Simulation summary

Calculations on MnPt2Ni9 [P-3m1, trigonal] with GGA-PBEsol yield a magnetic moment of 0.79 μB/atom.

With r²SCAN, we obtain for TiAu5 [Cmmm, orthorhombic] (P = 20 GPa) a magnetic moment of 0.15 μB/atom.

Calculations on Ba2CuAuO4 [P4/mmm] with HISS yield a magnetic moment of 0.00 μB/atom.

With HISS, we obtain for LiLu2RuO6 [P21/c, monoclinic] (lattice parameters set to LiLa2RuO6 values) a magnetic moment of 0.30 μB/atom.